First-principles data

When the aqueous cleavage of the Si-O bond of Si(OH)2-O in the ring Si(OH)2O(SiH2O)2 (a cluster model of strained SiO2) by HO2⁻ (keeping its O-O bond) (3 further explicit waters, etchant at 1 mol/L, associative path) is calculated with ωB97M-V/SMD//B3LYP-D4 (remark: this method missed its lab check), the ΔE‡_elec(gas) contribution to ΔG‡ (25 °C) is 53.7 kJ mol⁻¹, the implicit-solvent correction to the activation free energy at 25 °C is -4.4 kJ mol⁻¹, the zero-point energy contribution to the Gibbs free energy of activation at 25 °C is -1.7 kJ mol⁻¹, the thermal enthalpy term ΔH‡_therm of the Gibbs energy of activation at 25 °C is -1.9 kJ mol⁻¹ and the entropy correction (-TΔS) to the Gibbs activation energy at 25 °C is 5.8 kJ mol⁻¹.